- cubic pyrochlore calcium pyroniobate, holes: r²SCAN with spin–orbit coupling thermoelectric power (TEP) at room temperature with doping of 1e+18 per cubic centimetre 693 uV/K, thermoelectric power (TEP) at room temperature with doping of 1e+19 per cubic centimetre 495 uV/K, thermoelectric power (TEP) at room temperature with doping of 1e+20 per cubic centimetre 301 uV/K, thermoelectric power (TEP) at room temperature with doping of 1e+21 per cubic centimetre 130 uV/K
- BiSiTe₃ (P-31m, trigonal), electrons: HSE06 with spin–orbit coupling maximum S²σ/τ at room temperature 6.0 ×10¹⁰ W/(m K² s), maximum S²σ/τ at 600 K 16 ×10¹⁰ W/(m K² s), maximum S²σ/τ at 900 K 25 ×10¹⁰ W/(m K² s)
- RbSb₂ (C2/m, monoclinic), T = 600 K: r²SCAN+rVV10 cubic anharmonic force as a percentage of the harmonic force at classical thermal displacements 29, percentage contribution of four-phonon processes to the scattering of heat-carrying phonons 28, percentage of lattice thermal conductivity from wave-like tunnelling 20
- La4N2S3 (Pnnm), at 300 K: DFT-r2SCAN upper cut-off frequency enclosing 50% of the integrated spectral thermal conductivity κ(ω) for 100 nm grains 62 cm^-1, upper cut-off frequency enclosing 90% of the integrated spectral thermal conductivity κ(ω) for 100 nm grains 197 cm^-1
- M'-terbium tantalate: DFT-r2SCAN optical dielectric constant 4.33, ε_ionic 11.1, optical refractive index 2.08, refractive index anisotropy (Δn) 0.094, sub-bandgap reflectance 0.123, electronic polarizability 9.31 Å³ per formula unit
- MgZnO2 (R-3m): DFT-r2SCAN wavenumber of the highest-lying longitudinal polar phonon 657 cm^-1
- La₂MnZnAs₂O₂ (P-4m2, tetragonal): DFT-r2SCAN lattice vibrational free energy at 50 K 37 meV atom⁻¹, lattice vibrational free energy at 100 K 33 meV atom⁻¹, lattice vibrational free energy at 200 K 16 meV atom⁻¹, lattice vibrational free energy at 298 K -12 meV atom⁻¹, lattice vibrational free energy at 600 K -138 meV atom⁻¹, lattice vibrational free energy at 1000 K -364 meV atom⁻¹
- InOBr (Pmmn), at 600 K: r²SCAN+rVV10 upper cut-off frequency enclosing 50% of the integrated spectral thermal conductivity κ(ω) for 100 nm grains 82 cm^-1, upper cut-off frequency enclosing 90% of the integrated spectral thermal conductivity κ(ω) for 100 nm grains 370 cm^-1
- InNbTeO₅(TeO₃) (Pca2₁, orthorhombic): DFT-r2SCAN (remark: signs depend on the cell's orientation) electro-optic coefficient r33 -11.0 pm/V, electro-optic coefficient r42 -6.80 pm/V, electro-optic coefficient r23 -3.55 pm/V, electro-optic coefficient r51 -3.46 pm/V, electro-optic coefficient r13 0.31 pm/V
- La₂O(CN₂)₂ (C2/c, monoclinic), T = 600 K: DFT-r2SCAN median mean free path Λ of thermal energy carriers 14 nm, median heat-carrier speed 2.6 km s⁻¹, median lifetime of the phonons responsible for heat conduction 4.8 ps
- La₄As₂O₄S₅ (P1, triclinic): DFT-r2SCAN (remark: signs depend on the cell's orientation) purely electronic Pockels coefficient r11 -1.84 pm/V, purely electronic Pockels coefficient r13 -0.30 pm/V, purely electronic Pockels coefficient r22 -1.03 pm/V, purely electronic Pockels coefficient r51 -0.34 pm/V, purely electronic Pockels coefficient r63 -0.13 pm/V, purely electronic Pockels coefficient r23 0.22 pm/V
- BiGa3(BO3)4 (R32): DFT-r2SCAN lattice vibrational free energy at 50 K 99 meV atom⁻¹, lattice vibrational free energy at 100 K 98 meV atom⁻¹, lattice vibrational free energy at 200 K 91 meV atom⁻¹, lattice vibrational free energy at 298 K 78 meV atom⁻¹, lattice vibrational free energy at 600 K 10 meV atom⁻¹, lattice vibrational free energy at 1000 K -131 meV atom⁻¹